Calculated properties

| Compound | Case | Functional | Remark | E_TS relative to the gas-phase reactant [eV] |
|---|---|---|---|---|
| reaction RuCp2* → Ru(cyclo[CCHCHCHCH])(Cp)* + H* on Ru(10-15) precovered with 8.9 O per nm² | 1.69 nm² cell | rev-vdW-DF2 | this method missed its lab check on clean surfaces' barriers; the layer has a lower arrangement that the search missed; the layer rearranges into a higher form than its reference, and a lower one may exist; the search may have missed a lower arrangement of the layer | -1.41 |
| reaction Mo(PhEt)2* → Mo(PhEt)* + PhEt* on Mo(110) precovered with 9.1 O per nm² | 1.75 nm² cell, PhEt: ethylbenzene | rev-vdW-DF2 | this method missed its lab check on clean surfaces' barriers; the path may rise further; any barrier to entering the layer is left out; only an estimate, as no saddle converged | -0.82 |